Calculated properties

* amorphous InZnO_x (In/Zn = 1/1), O atom (bonded to 3 In and 1 Zn; 3.00 Å from the defect) at an O vacancy with one H 3.4 Å away (charge -1; as H on metal; the missing O was bonded to 3 In and 1 Zn; the metals nearest to the vacant site are Zn at 1.6 Å, In at 1.9 Å, In at 1.9 Å, In at 2.8 Å and In at 3.4 Å): DFT-r2SCAN (remark: such values missed their lab check; a learned potential made the glass; it may ionize in a larger cell; metals trap two of the electrons, and in HSE06 such forms are almost never as stable as charge +1) ¹⁷O C_Q -1.22 MHz, η (EFG) 0.52
* amorphous InGaZnO_x (In/Ga/Zn molar ratio 2/3/1), O atom (bonded to 2 In and 2 Zn; 3.74 Å from the defect) at an O vacancy with one H 2.5 Å away (charge -1; as H on metal; the missing O was bonded to 2 In, 1 Ga and 1 Zn; the metals nearest to the vacant site are In at 1.6 Å, Ga at 1.7 Å, Zn at 2.3 Å, In at 2.6 Å and In at 3.5 Å): DFT-r2SCAN (remark: such values missed their lab check; a learned potential made the glass; metals trap two of the electrons, and in HSE06 such forms are almost never as stable as charge +1) ¹⁷O C_Q -1.94 MHz, η (EFG) 0.17
* amorphous InGaO_x (In/Ga = 2/1), O atom (bonded to 2 In and 2 Ga; 2.43 Å from the defect) at interstitial H (charge +1; as a hydroxyl; nearest metals In at 2.5 Å, In at 2.6 Å, In at 2.8 Å, Ga at 2.8 Å and In at 3.1 Å): HSE06 on r²SCAN geometries (remark: such values missed their lab check; a learned potential made the glass) ¹⁷O C_Q -2.33 MHz
* amorphous InGaZnO_x (In/Ga/Zn molar ratio 3/2/1), O atom (bonded to 1 In and 2 Ga; to 2 In and 2 Ga without the defect; 2.66 Å from the defect) at an O vacancy (charge +2; the missing O was bonded to 1 In, 2 Ga and 1 Zn; nearest metals In at 2.3 Å, Ga at 2.3 Å, Ga at 2.4 Å, Zn at 2.9 Å and Ga at 3.0 Å): HSE06 on r²SCAN geometries (remark: such values missed their lab check; a learned potential made the glass) ¹⁷O C_Q 4.54 MHz
* amorphous InGaZnO_x (In/Ga/Zn molar ratio 4/1/1), O atom (bonded to 2 In and 1 Ga at 1.84 to 2.13 Å), quenched, defect-free, sample ID 7: LAK on r²SCAN geometries (remark: such values missed their lab check; a learned potential made the glass) ¹⁷O C_Q 5.05 MHz
* a-In<sub>2</sub>O<sub>3</sub>, O atom (bonded to 4 In; 3.85 Å from the defect) at an O vacancy (charge +2; the missing O was bonded to 3 In; nearest metals In at 2.3 Å, In at 2.4 Å, In at 3.3 Å, In at 3.4 Å and In at 4.0 Å): HSE06 on r²SCAN geometries (remark: such values missed their lab check; a learned potential made the glass; includes a lasting rearrangement of the glass) ¹⁷O C_Q -2.64 MHz
* low-density amorphous InGaZnO<sub>4</sub> (5.24 g/cm³), O atom (bonded to 1 In, 1 Ga and 1 Zn; 3.32 Å from the defect) at an O vacancy with one H 2.5 Å away (charge -1; as H on metal; the missing O was bonded to 2 In and 2 Zn; the metals nearest to the vacant site are In at 1.7 Å, Zn at 1.8 Å, In at 2.1 Å, Zn at 2.3 Å and Ga at 3.4 Å): DFT-r2SCAN (remark: such values missed their lab check; a learned potential made the glass; it may ionize in a larger cell; metals trap two of the electrons, and in HSE06 such forms are almost never as stable as charge +1) ¹⁷O C_Q -4.86 MHz, η (EFG) 0.53
* amorphous In-Ga oxide (In:Ga = 1:1), O atom (bonded to 3 In and 1 Ga at 2.01 to 2.29 Å), defect-free, quenched sample 8: r²SCAN with semicore states (remark: such values missed their lab check; a learned potential made the glass) ¹⁷O C_Q -2.73 MHz
* amorphous InZnO_x (In/Zn = 5/1), O atom (bonded to 3 In and 1 Zn at 1.95 to 2.23 Å), quenched, defect-free, sample ID 4: LAK on r²SCAN geometries (remark: such values missed their lab check; a learned potential made the glass) ¹⁷O C_Q 2.59 MHz
* amorphous InGaZnO_x (In/Ga/Zn molar ratio 3/1/1), O atom (bonded to 2 In and 2 Zn; 3.15 Å from the defect) at interstitial H (charge -1; as H on metal; nearest metals In at 1.8 Å, In at 2.0 Å, Ga at 3.2 Å, Zn at 3.3 Å and Ga at 3.5 Å): LAK on r²SCAN geometries (remark: such values missed their lab check; a learned potential made the glass; usually not the lowest form at this charge) ¹⁷O C_Q 2.51 MHz
* amorphous InGaO_x (In/Ga = 1/2), O atom (bonded to 1 In and 2 Ga at 1.85 to 2.16 Å) (the higher in coupling of 2 such), quenched, defect-free, sample ID 6: r²SCAN with semicore states (remark: such values missed their lab check; a learned potential made the glass) ¹⁷O C_Q 4.72 MHz
* amorphous InGaZnO_x (In/Ga/Zn molar ratio 2/1/3), O atom (bonded to 1 Ga and 3 Zn at 1.89 to 2.18 Å), quenched, defect-free, sample ID 5: r²SCAN with semicore states (remark: such values missed their lab check; a learned potential made the glass; the sign means little, as η is near 1) ¹⁷O C_Q -1.11 MHz
* amorphous InGaZnO_x (In/Ga/Zn molar ratio 1/3/6), O atom (bonded to 1 In and 4 Zn; 3.61 Å from the defect) at interstitial H (charge +1; as a hydroxyl; nearest metals Ga at 2.4 Å, Ga at 2.5 Å, Zn at 2.6 Å, Zn at 2.7 Å and Ga at 2.9 Å): HSE06 on r²SCAN geometries (remark: such values missed their lab check; a learned potential made the glass) ¹⁷O C_Q 1.26 MHz
* amorphous InGaZnO_x (In/Ga/Zn molar ratio 1/2/1), O atom (bonded to 3 Ga; to 3 Ga and 1 Zn without the defect; 3.93 Å from the defect) at an O vacancy with one H 2.4 Å away (charge -1; as H on metal; the missing O was bonded to 3 Ga; the metals nearest to the vacant site are Ga at 1.4 Å, Zn at 2.0 Å, Ga at 2.3 Å, Zn at 3.0 Å and Ga at 3.2 Å): DFT-r2SCAN (remark: such values missed their lab check; a learned potential made the glass; metals trap two of the electrons, and in HSE06 such forms are almost never as stable as charge +1) ¹⁷O C_Q 3.95 MHz, η (EFG) 0.83
* amorphous In-Ga oxide (In:Ga = 3:1), O atom (bonded to 4 In; 2.67 Å from the defect) (the higher in coupling of 2 such) at an O vacancy holding two H (charge 0; as two H on metals; the missing O was bonded to 3 In and 1 Ga; nearest metals In at 2.1 Å, Ga at 2.2 Å, In at 2.3 Å, In at 2.4 Å and In at 3.3 Å): LAK on r²SCAN geometries (remark: such values missed their lab check; a learned potential made the glass) ¹⁷O C_Q 2.53 MHz
* amorphous In-Zn oxide (In:Zn = 2:1), O atom (bonded to 2 In and 2 Zn at 2.04 to 2.11 Å), defect-free, quenched sample 4: r²SCAN with semicore states (remark: such values missed their lab check; a learned potential made the glass) ¹⁷O C_Q 2.04 MHz
* amorphous GaZnO_x (Ga/Zn = 5/1), O atom (bonded to 3 Ga; 3.37 Å from the defect) at interstitial H (charge -1; as H on metal; nearest metals Ga at 1.5 Å, Ga at 2.7 Å, Ga at 2.8 Å, Ga at 3.2 Å and Zn at 3.4 Å): DFT-r2SCAN (remark: such values missed their lab check; a learned potential made the glass; usually not the lowest form at this charge) ¹⁷O C_Q 5.85 MHz, η (EFG) 0.50
* amorphous GaZnO_x (Ga/Zn = 1/5), O atom (bonded to 4 Zn; 3.51 Å from the defect) at interstitial H (charge -1; as a hydroxyl; nearest metals Zn at 2.5 Å, Zn at 2.5 Å, Zn at 3.3 Å, Zn at 3.4 Å and Zn at 3.6 Å): LAK on r²SCAN geometries (remark: such values missed their lab check; a learned potential made the glass; it may ionize in a larger cell; metals trap two of the electrons, and in HSE06 such forms are almost never as stable as charge +1) ¹⁷O C_Q 1.61 MHz
* a-Ga<sub>2</sub>O<sub>3</sub>, O atom (bonded to 3 Ga; 2.86 Å from the defect) at an O vacancy holding one H (charge -1; as H on metal; the missing O was bonded to 3 Ga; nearest metals Ga at 2.0 Å, Ga at 2.0 Å, Ga at 2.6 Å, Ga at 2.7 Å and Ga at 3.0 Å): HSE06 on r²SCAN geometries (remark: such values missed their lab check; a learned potential made the glass; metals trap two of the electrons) ¹⁷O C_Q 5.36 MHz
* amorphous InGaZnO_x (In/Ga/Zn molar ratio 1/3/2), O atom (bonded to 1 In and 2 Ga; 2.62 Å from the defect) at interstitial H (charge -1; as H on metal; nearest metals In at 1.8 Å, In at 2.3 Å, Ga at 2.4 Å, Ga at 2.7 Å and Ga at 3.1 Å): DFT-r2SCAN (remark: such values missed their lab check; a learned potential made the glass; usually not the lowest form at this charge; includes a lasting rearrangement of the glass) ¹⁷O C_Q -5.86 MHz, η (EFG) 0.68
* amorphous InZnO_x (In/Zn = 1/2), O atom (bonded to 2 In and 2 Zn; 2.81 Å from the defect) at an O vacancy holding one H (charge -1; as H on metal; the missing O was bonded to 5 Zn; nearest metals Zn at 1.8 Å, Zn at 1.9 Å, Zn at 2.1 Å, Zn at 2.2 Å and Zn at 2.3 Å): HSE06 on r²SCAN geometries (remark: such values missed their lab check; a learned potential made the glass; it may ionize in a larger cell; metals trap two of the electrons, and in HSE06 such forms are almost never as stable as charge +1) ¹⁷O C_Q -1.42 MHz
* amorphous InGaZnO_x (In/Ga/Zn molar ratio 1/4/1), O atom (bonded to 3 Ga at 1.81 to 1.94 Å), quenched, defect-free, sample ID 4: LAK on r²SCAN geometries (remark: such values missed their lab check; a learned potential made the glass) ¹⁷O C_Q 6.24 MHz
* amorphous GaZnO_x (Ga/Zn = 1/2), O atom (bonded to 2 Ga and 1 Zn; 2.80 Å from the defect) at interstitial H (charge -1; as H on metal; nearest metals Zn at 1.7 Å, Zn at 1.8 Å, Zn at 1.9 Å, Zn at 2.6 Å and Zn at 3.3 Å): DFT-r2SCAN (remark: such values missed their lab check; a learned potential made the glass; usually not the lowest form at this charge) ¹⁷O C_Q 4.77 MHz, η (EFG) 0.25
* amorphous InGaZnO_x (In/Ga/Zn molar ratio 1/1/4), O atom (bonded to 3 Zn at 1.90 to 1.94 Å), quenched, defect-free, sample ID 5: r²SCAN with semicore states (remark: such values missed their lab check; a learned potential made the glass) ¹⁷O C_Q 3.64 MHz
* amorphous InGaZnO_x (In/Ga/Zn molar ratio 2/1/2), O atom (bonded to 1 Ga and 2 Zn; 3.44 Å from the defect) at an O vacancy (charge 0; the missing O was bonded to 2 In and 1 Zn; nearest metals In at 1.7 Å, In at 1.9 Å, Zn at 2.0 Å, Zn at 2.9 Å and Ga at 3.6 Å): DFT-r2SCAN (remark: such values missed their lab check; a learned potential made the glass) ¹⁷O C_Q 4.17 MHz, η (EFG) 0.47
* amorphous InGaO_x (In/Ga = 1/5), O atom (bonded to 1 In and 2 Ga; 3.54 Å from the defect) at an O vacancy holding one H (charge -1; as H on metal; the missing O was bonded to 1 In and 2 Ga; nearest metals Ga at 1.6 Å, In at 1.7 Å, Ga at 2.2 Å, Ga at 3.3 Å and In at 3.4 Å): HSE06 on r²SCAN geometries (remark: such values missed their lab check; a learned potential made the glass; metals trap two of the electrons, and in HSE06 such forms are almost never as stable as charge +1; includes a lasting rearrangement of the glass) ¹⁷O C_Q 5.74 MHz
* amorphous InGaZnO_x (In/Ga/Zn molar ratio 1/1/2), O atom (bonded to 3 In and 1 Zn; 2.78 Å from the defect) at an O vacancy (charge +2; the missing O was bonded to 2 In and 2 Zn; nearest metals Zn at 2.3 Å, In at 2.3 Å, In at 2.3 Å, Zn at 2.8 Å and Zn at 3.2 Å): HSE06 on r²SCAN geometries (remark: such values missed their lab check; a learned potential made the glass) ¹⁷O C_Q 0.70 MHz
* amorphous GaZnO_x (Ga/Zn = 1/1), O atom (bonded to 2 Ga and 2 Zn at 1.89 to 2.28 Å) (the higher in coupling of 2 such), quenched, defect-free, sample ID 4: LAK on r²SCAN geometries (remark: such values missed their lab check; a learned potential made the glass) ¹⁷O C_Q 3.95 MHz